Calculated properties

PBE+U gives BaGdMn2O5 (P4/mmm, No. 123) a ΔEf of -2.78 eV atom⁻¹.
LDA predicts that NbSSe (P-3m1, No. 164) (remark: doubtful: it includes the strain energy of another functional's geometry) has a ΔEf of -1.07 eV atom⁻¹.
PBE+U predicts that Co2AgP2O8 (P21/c) has a ΔEf of -2.00 eV atom⁻¹.
RPBE predicts that ordered Sn0.5Si0.5Se2 (I-4, No. 82) (remark: doubtful: it includes the strain energy of another functional's geometry) has a ΔEf of -0.33 eV atom⁻¹.